Simulation summary

transition-state theory on rev-vdW-DF2//r2SCAN+rVV10 predicts that H2O adsorbed on a full inhibitor layer of trimethoxy(propyl)silane (bound by Si(nPr)(OMe)3 + H* → SiC5H13O2* + CH4O; 1.8 per nm²) on H/O/TiN(111) with a full O layer on the next-layer N sites and an H:O ratio of 1:3, H sitting on O (at a gas pressure of 10 Pa, in a 1.62 nm² simulation cell) (remark: r2SCAN+rVV10 missed its lab check on layers' densities and losses) has a log10 of the equilibrium fractional coverage by the intact molecule, ignoring reactions (250 °C) of -5.5. ωB97M-V//r2SCAN+rVV10 gives the reaction O-[C3H7Cl2Si]* + HfCl4 → O-HfCl3* + [C3H7Cl2Si]Cl* at a full inhibitor layer of trichloro(propyl)silane (bound by Si(nPr)Cl3 + H* → SiC3H7Cl2* + HCl; 2.5 per nm²), less one molecule per cell, on amorphous HfO2 with 6.7 OH per nm² (1.19 nm² cell) (remark: not checked against measurements; one patch of a glass that a learned potential made) a reaction energy (from the separated reactants to the adsorbed products) of -0.65 eV. rev-vdW-DF2//r2SCAN+rVV10 predicts that the reaction MoOCl4 → MoOCl3* + Cl* on amorphous SiO₂ with a surface F density of 4.1 nm⁻² (1.45 nm² of surface per supercell) (remark: not checked against measurements; one patch of a glass that a learned potential made; the slab has a lower form) has a reaction energy (from the separated reactants to the adsorbed products) of -0.79 eV.